Formula, Symmetry, System, Theory, Remark, Result
In2O3 in the amorphous phase, -, "In atom (bonded to 6 O at 2.07 to 2.34 Å) (the higher in coupling of 2 such), non-defective cell, melt-quench realization 1", DFT-r2SCAN, "such values missed their lab check, which had only other elements; a learned potential made the glass", quadrupole coupling C_Q of ¹¹⁵In 246 MHz; field-gradient asymmetry η 0.77
w-AlN:B with B at 12.5% of cation sites, -, "zero pressure, one Al42B6N48 SQS", DFT-HSE06, this method missed its lab check, calculated band gap (counting any defect levels) 5.74 eV
α-quartz SiO2, -, "defect pair of a substitutional As impurity at the Si site and a substitutional N impurity at the O site, charge -1, spin 1/2, about C1 symmetry, nucleus: Si with 4 O at 1.60 to 1.63 Å, 3.08 Å from the atom with the most spin", r2SCAN on HSE06 geometries, this charge is never the stable one; the isotropic part lacks core polarization, isotropic ²⁹Si hyperfine coupling a 11.6 MHz; axial ²⁹Si hyperfine coupling b (A∥ = a + 2b) -0.86 MHz
amorphous InGaZnO4 of low density (5.24 g/cm³), -, "O atom (bonded to 2 Ga and 1 Zn; 2.94 Å from the defect) at interstitial H (charge -1; as a hydroxyl; nearest metals Ga at 2.5 Å, Zn at 2.5 Å, In at 2.7 Å, Zn at 3.0 Å and In at 3.1 Å)", DFT-r2SCAN, "not checked against measurements; a learned potential made the glass; it may ionize in a larger cell; metals trap two of the electrons, and in HSE06 such forms are almost never as stable as charge +1; includes a lasting rearrangement of the glass; without the cell's charged background, about 0.2 eV higher per unit of positive charge; with the core hole its sign may differ", initial-state O 1s binding-energy shift (relative to its element's mean in the defect-free film) 0.17 eV; initial-state O 1s binding-energy shift (relative to the same atom without the defect) -0.02 eV
surface-hydroxylated (0001) α-Al2O3 (areal density of bridging OH = 15.3 nm⁻²), -, "B atom (bonded to 3 Cl, and to O of the surface) of intact adsorbed BCl3, 0.73 nm⁻² coverage", HSE06 ΔSCF on r2SCAN+rVV10 geometries, not checked against measurements; a bond of the surface opens, core-level B 1s binding-energy shift (relative to B bonded to 3 Cl in gaseous BCl3) -2.67 eV
bare (110) face of molybdenum, -, "reaction [C4H9O3P]H* + HfCl4 → [C4H9O3P]HfCl3* + HCl at a full inhibitor layer of butylphosphonic acid (bound by BuPO3H2 → PC4H10O3* + ½ H2; 5.9 per nm²), less one molecule per cell,, 1.54 nm² surface unit cell, gas-phase pressure of 10 Pa", transition-state theory on rev-vdW-DF2//r2SCAN+rVV10, not checked against measurements; a higher saddle may lie on the way; a lower path may exist; the reference layer relaxed to a lower form; with estimated vibrations, Arrhenius activation energy of the reaction from the adsorbed state (250 °C) 2.48 eV; log10 of the rate constant of the reaction from the adsorbed state in s⁻¹ (250 °C) -11.5; log10 of the reaction probability per collision (250 °C) -25.7
gas-phase unimolecular decomposition of the POCl cation to PO + Cl⁺, -, -, ωB97M-V//ωB97X-D3(BJ), not checked against measurements, dissociation energy at 0 K 5.77 eV
Cl-passivated Si(001)-(2×1), -, "reaction P(SiH3)3(g) + Cl* → P(SiH3)2* + SiH3Cl(g) (exchange with a surface group; the two bonds swap partners) at a surface Ge atom next to Ge, surface cell area 2.36 nm²", RPBE//r2SCAN+rVV10, not checked against measurements, activation barrier (from the adsorbed state) 2.30 eV; transition-state energy (relative to the separated reactants) 2.53 eV; reverse barrier (from the adsorbed products) 0.56 eV
the reaction CH3C(CH)(CH3)NH2* → CH3C(CH)CH3* + NH2* on Cu(111), -, -, RPBE//rev-vdW-DF2, not checked against measurements, reaction energy (each species adsorbed separately) 0.09 eV
non-crystalline Ga-Zn oxide of metal composition Ga:Zn = 2:1, -, "Zn atom (neighbours O at 1.87, 1.91, 2.08 and 2.10 Å; nearest metal Ga at 2.68 Å; 2.24 Å from the defect) at interstitial H (charge +1; as a hydroxyl; nearest metals Zn at 2.2 Å, Zn at 2.4 Å, Zn at 2.5 Å, Ga at 2.7 Å and Zn at 2.9 Å)", LAK on r2SCAN geometries, such values missed their lab check; a learned potential made the glass, quadrupole coupling C_Q of ⁶⁷Zn -35.0 MHz; field-gradient asymmetry η 0.61
gas-phase reaction AlH2(NHMe) → AlH2 + NHMe, -, -, CCSD(T)//PBE0-D3(BJ), not checked against measurements, bond dissociation enthalpy at 298 K 427.0 kJ/mol
amorphous In-Ga-Zn oxide (In:Ga:Zn = 2:2:1), -, "O atom (bonded to 1 In, 1 Ga and 1 Zn; 3.70 Å from the defect) at interstitial H (charge -1; as H on metal; nearest metals Ga at 1.5 Å, Ga at 2.5 Å, In at 2.6 Å, In at 3.0 Å and In at 3.1 Å)", DFT-r2SCAN, "not checked against measurements; a learned potential made the glass; usually not the lowest form at this charge; includes a lasting rearrangement of the glass; without the cell's charged background, about 0.2 eV higher per unit of positive charge; with the core hole its sign may differ", initial-state O 1s binding-energy shift (relative to its element's mean in the defect-free film) 0.19 eV; initial-state O 1s binding-energy shift (relative to the same atom without the defect) -0.13 eV
amorphous In-Ga-Zn oxide (In:Ga:Zn = 1:1:2), -, "O atom (bonded to 1 In, 1 Ga and 2 Zn at 1.86 to 2.26 Å), defect-free, quenched sample 1", HSE06 on r2SCAN geometries, such values missed their lab check; a learned potential made the glass, quadrupole coupling C_Q of ¹⁷O 1.89 MHz
Cu at the Σ9 (221)[1-10] symmetric tilt grain boundary in fcc Rh, -, "substituting for Rh, 4.62 solute atoms per nm²", LAK + Landauer transport, the same calculation in r2SCAN missed its lab check on pure metals' clean boundaries; may not be converged, specific resistance added to the clean boundary's 0.171 fΩ m²; specific resistance 0.568 fΩ m²; mean electron reflection probability 56.4 %; Landauer conductance per area 0.9933 ×10¹⁵ S/m²
GaN, P63mc, "γ-line for a rigid shift of 1/3[1-100] on the (0001) plane, glide set, 3% tensile strain normal to the slip plane, including the work done against the constant normal stress", DFT-r2SCAN, not checked against measurements, unstable stacking fault energy (relaxed only along the normal) 1729 mJ/m²; fraction of the slip at the energy's maximum (relaxed only along the normal) 0.5; greatest restoring stress (relaxed only along the normal) 30.23 GPa; fault energy after the whole slip (relaxed only along the normal) 44.5 mJ/m²
bare Ru(0001), -, "reaction Ru(EtCp)2 → C14H17Ru* + H* (by C-H scission; Ru(EtCp)2 = bis(ethylcyclopentadienyl)ruthenium) at a full inhibitor layer of pentanenitrile (bound by BuCN → C5H8N* + ½ H2; 2.5 per nm²), less one molecule per cell,, 1.57 nm² cell, gas at 10 Pa", transition-state theory on r2SCAN+rVV10, not checked against measurements; with estimated vibrations, Arrhenius activation energy of the reaction from the adsorbed state (250 °C) 0.85 eV; log10 of the prefactor of the reaction from the adsorbed state in s⁻¹ (250 °C) 13.1; log10 of the rate constant of the reaction from the adsorbed state in s⁻¹ (250 °C) 4.9; log10 of the reverse rate constant in s⁻¹ (250 °C) 4.6; log10 of the reaction probability per collision (250 °C) -2.3